Computed values

[DFT (r2SCAN)] orthorhombic Pt1 Ru1 Ti1 (Amm2, No. 38): unscreened Drude plasma energy = 4.44 eV, lowest principal unscreened plasma frequency = 3.21 eV, lowest volume plasmon energy E_p = 12.26 eV, solar absorptance at zero transmittance = 37 %, T_lum (film thickness 10 nm) = 10 %, width of the hyperbolic frequency range = 0.00 eV
[r²SCAN+rVV10] tetragonal Br7 Cu2 Fr3 (I4/mmm, No. 139): unscreened Drude plasma energy = 2.02 eV, lowest principal unscreened plasma frequency = 0.18 eV, lowest volume plasmon energy E_p = 1.34 eV, width of the transparent window on the high-energy side of the plasmon = 0.00 eV, solar absorptance at zero transmittance = 76 %, T_lum (film thickness 10 nm) = 97 %
[DFT (r2SCAN)] tetragonal Ga2 Ti1 V1 (P4/mmm, No. 123): unscreened Drude plasma energy = 3.70 eV, lowest principal unscreened plasma frequency = 3.44 eV, lowest volume plasmon energy E_p = 15.89 eV, solar absorptance at zero transmittance = 47 %, T_lum (film thickness 10 nm) = 25 %, width of the hyperbolic frequency range = 0.00 eV
[DFT (r2SCAN)] ScHf7Zr2 (Cmmm): unscreened Drude plasma energy = 3.00 eV, lowest volume plasmon energy E_p = 16.31 eV, LSPR quality factor −ε′/ε″ (λ = 633 nm) = 0.02, solar absorptance at zero transmittance = 41 %, T_lum (film thickness 10 nm) = 23 %, width of the hyperbolic frequency range = 0.00 eV
[DFT (r2SCAN)] monoclinic Rh2 Sc1 Zr6 (C2/m, No. 12): unscreened Drude plasma energy = 3.25 eV, lowest principal unscreened plasma frequency = 2.54 eV, lowest volume plasmon energy E_p = 16.28 eV, LSPR quality factor −ε′/ε″ (λ = 633 nm) = 0.15, solar absorptance at zero transmittance = 38 %, T_lum (film thickness 10 nm) = 21 %
[DFT (r2SCAN)] tetragonal Au1 Cu1 Zr2 (P4mm, No. 99): unscreened Drude plasma energy = 4.63 eV, lowest principal unscreened plasma frequency = 4.17 eV, lowest volume plasmon energy E_p = 13.79 eV, solar absorptance at zero transmittance = 44 %, T_lum (film thickness 10 nm) = 17 %, width of the hyperbolic frequency range = 0.00 eV
[DFT (r2SCAN)] tetragonal Pd2 Ti1 Zn1 (I4/mmm, No. 139): unscreened Drude plasma energy = 1.98 eV, lowest volume plasmon energy E_p = 11.85 eV, solar absorptance at zero transmittance = 45 %, T_lum (film thickness 10 nm) = 20 %, width of the hyperbolic frequency range = 0.00 eV, average imaginary part of the interband relative permittivity (800–2500 nm) = 34
[DFT (r2SCAN)] orthorhombic Au3 Ba2 Sb1 (Fmmm, No. 69): unscreened Drude plasma energy = 2.82 eV, lowest principal unscreened plasma frequency = 1.05 eV, lowest volume plasmon energy E_p = 8.60 eV, LSPR quality factor −ε′/ε″ (λ = 633 nm) = 0.09, solar absorptance at zero transmittance = 54 %, T_lum (film thickness 10 nm) = 42 %
[DFT (r2SCAN)] monoclinic Ni1 Pt2 Te4 (C2/m, No. 12): unscreened Drude plasma energy = 3.78 eV, lowest principal unscreened plasma frequency = 3.49 eV, lowest volume plasmon energy E_p = 19.05 eV, LSPR quality factor −ε′/ε″ (λ = 633 nm) = 0.58, solar absorptance at zero transmittance = 34 %, T_lum (film thickness 10 nm) = 30 %
[DFT (r2SCAN)] tetragonal Co1 Ni1 Ta4 (P4/mcc, No. 124): unscreened Drude plasma energy = 3.44 eV, lowest principal unscreened plasma frequency = 3.34 eV, lowest volume plasmon energy E_p = 20.52 eV, LSPR quality factor −ε′/ε″ (λ = 633 nm) = 0.07, solar absorptance at zero transmittance = 38 %, T_lum (film thickness 10 nm) = 18 %
[DFT (r2SCAN)] tetragonal In8 Pd4 Sr1 (I4/mmm, No. 139): unscreened Drude plasma energy = 4.58 eV, lowest principal unscreened plasma frequency = 4.09 eV, lowest volume plasmon energy E_p = 12.03 eV, LSPR quality factor −ε′/ε″ (λ = 633 nm) = 0.45, solar absorptance at zero transmittance = 34 %, T_lum (film thickness 10 nm) = 22 %
[DFT (r2SCAN)] orthorhombic Au2 Mg5 Sn2 (Cmce, No. 64): unscreened Drude plasma energy = 4.39 eV, lowest principal unscreened plasma frequency = 3.90 eV, lowest volume plasmon energy E_p = 11.23 eV, LSPR quality factor −ε′/ε″ (λ = 633 nm) = 0.96, solar absorptance at zero transmittance = 23 %, T_lum (film thickness 10 nm) = 17 %
[DFT (r2SCAN)] tetragonal Al1 Ba2 Sn4 Zn3 (P-4m2, No. 115): unscreened Drude plasma energy = 4.34 eV, lowest principal unscreened plasma frequency = 0.82 eV, lowest volume plasmon energy E_p = 11.71 eV, solar absorptance at zero transmittance = 41 %, T_lum (film thickness 10 nm) = 18 %, width of the hyperbolic frequency range = 0.59 eV
[DFT (r2SCAN)] Mg2NiIn (P4/mmm): unscreened Drude plasma energy = 6.70 eV, lowest principal unscreened plasma frequency = 6.57 eV, lowest volume plasmon energy E_p = 12.19 eV, LSPR quality factor −ε′/ε″ (λ = 633 nm) = 0.76, solar absorptance at zero transmittance = 25 %, T_lum (film thickness 10 nm) = 21 %
[DFT (r2SCAN)] PbNb3S6 (P63/mcm): unscreened Drude plasma energy = 2.16 eV, lowest principal unscreened plasma frequency = 0.55 eV, lowest volume plasmon energy E_p = 0.77 eV, threshold photon energy ħω_ib for interband absorption = 0.34 eV, width of the transparent window on the high-energy side of the plasmon = 0.64 eV, solar absorptance at zero transmittance = 67 %
[DFT (r2SCAN)] Sc2GaAl (P4/mmm): unscreened Drude plasma energy = 3.79 eV, lowest volume plasmon energy E_p = 14.45 eV, LSPR quality factor −ε′/ε″ (λ = 633 nm) = 0.03, solar absorptance at zero transmittance = 43 %, T_lum (film thickness 10 nm) = 18 %, width of the hyperbolic frequency range = 0.00 eV